DFT results

We ran PBE+U on Ca5TiMn4O15 in Pmm2, No. 25 and found that its magnetization M is 0.48 μB/atom. We ran PET-MAD-S 1.6 (machine-learned potential) on ordered Ba0.5Sr0.5ZrO3 in P4/mmm, No. 123 (+1% biaxial strain in the (001) plane) and found that its V/N is 14.8 A^3/atom.